Computed values

L21 Ni2TaAl (averaged over orientations, single crystal with fully diffuse surfaces) was studied in RPBE + a Boltzmann size-effect model (remark: not checked against measurements; its bulk resistivity comes from a calculation that missed its lab check; the lattice has imaginary phonons at 295 K in one or more functionals), where its electrical resistivity as a 5 nm thin film at 295 K equals 74.7 micro-ohm cm, its electrical resistivity as a 10 nm thin film at 295 K equals 68.0 micro-ohm cm, its electrical resistivity as a 20 nm thin film at 295 K equals 64.8 micro-ohm cm and its electrical resistivity as a 50 nm thin film at 295 K equals 63.1 micro-ohm cm.
Within PBE0-D3(BJ)//ωB97X-D3(BJ), the gas-phase dissociative ionization e⁻ + SeH(NHMe) → Se(NHMe)⁺ + H + 2 e⁻ (remark: not checked against measurements) is found to have a thermochemical threshold at 0 K of 10.81 eV.
Within rev-vdW-DF2 on r2SCAN+rVV10 geometries, the reaction Si-CH3 + HF → Si-F + CH4 of one molecule with one Si-CH3 bond in organosilicate glass (SiCOH) with one methyl group to each Si (modelled as Si22C22O33H66) (at one 1.85 Å bond picked for a low product, with the attacked Si bonded to 3 O and 1 C, and the leaving C to 3 H and 1 Si at angles of 110°, 110° and 113° to the bond) (remark: the same calculation in r2SCAN+rVV10 missed its lab check on reaction energies; the glass is a bond-switching model) is found to have a ΔE_rxn (vs. free molecule + empty glass, by-product removed to the gas phase, negative = favourable) of -1.60 eV.
Within r2SCAN ΔSCF on r2SCAN+rVV10 geometries, an O atom (in C3H11HfO3Si; bonded to Si and Hf) of the adsorbed product of the step Hf-O-H* + SiMe3(NMe2) → Hf-O-SiMe3* + HNMe2 (earlier: HfCl4 binds at O-H and loses Cl as HCl, then H2O replaces the grafted group's Cl with OH, releasing HCl (three times)) on α-cristobalite SiO2(101) with 4.9 single silanols per nm² (coverage 0.61 per nm²) (remark: not checked against measurements; the product may have lower forms) is found to have a shift in O 1s core ionisation energy relative to oxygen attached to 2 H in H2O gas of -3.34 eV, an O 1s initial-state shift vs. O bound to 2 H in H2O(g) of -0.26 eV and a final-state effect on the O 1s core-electron binding energy shift from O bonded to 2 H in gaseous H2O of -3.08 eV.